crystal & symmetry & system & method & remark & formation energy E$_f$ [eV] \\
\hline
CdHg$_2$S$_3$ & I$\bar{4}$m2, #119 & neutral sulfur vacancy defect (next to 4 Hg), 30-atom host supercell, chemical potentials taken from the elemental phases & LDA & doubtful: it includes the strain energy of another functional's geometry & 2.08 \\
Al$_2$As$_5$B$_4$P & Cm, #8 & neutral arsenic vacancy defect (site 4 of 5), 36-atom host supercell, chemical potentials taken from the elemental phases & GGA-PBEsol & - & 2.25 \\
GaAlBP3 & Cm & neutral Ga vacancy (site 2 of 2), 36-atom cell, from the pure elements & r²SCAN+D4 & - & 4.42 \\
Al$_3$Ca$_2$Pt & P6$_3$/mmc, #194 & neutral platinum vacancy defect, 36-atom host supercell, chemical potentials taken from the elemental phases & GGA-PBEsol & - & 4.15 \\
Mo2SSe2Te & R3m & neutral S-on-Te antisite, 24-atom cell, from the pure elements & r²SCAN+rVV10 & - & -1.44 \\
Al$_3$IrMg$_2$ & P6$_3$/mmc, #194 & neutral antisite iridium on the aluminum sublattice, 36-atom host supercell, chemical potentials taken from the elemental phases & GGA-PBEsol & - & -0.82 \\
WMn2Ga & Fm-3m & neutral Mn-on-Ga antisite, 32-atom cell, from the pure elements & GGA-PBEsol & - & 0.31 \\
Mg$_4$O$_8$SiSn & P3m1, #156 & neutral magnesium vacancy defect (site 2 of 2), 42-atom host supercell, chemical potentials taken from the elemental phases & GGA-PBEsol & - & 10.21 \\
Au$_4$Mg$_4$Sr$_3$ & Immm, #71 & neutral strontium vacancy defect (14-fold site), 33-atom host supercell, chemical potentials taken from the elemental phases & GGA-PBEsol & - & 2.91 \\
GaPtSi & F$\bar{4}$3m, #216 & neutral antisite silicon on the gallium sublattice, 48-atom host supercell, chemical potentials taken from the elemental phases & HSE & doubtful: it includes the strain energy of another functional's geometry & -0.05 \\
AgAl$_4$Cu & P3m1, #156 & neutral antisite aluminum on the copper sublattice, 24-atom host supercell, chemical potentials taken from the elemental phases & PET-OMAD-S (machine-learned potential) & - & -0.22 \\
Ti₄GeC₂P & P6̄m2 & neutral interstitial C, relative to the pure elements, supercell of 32 atoms & r²SCAN & - & 2.18 \\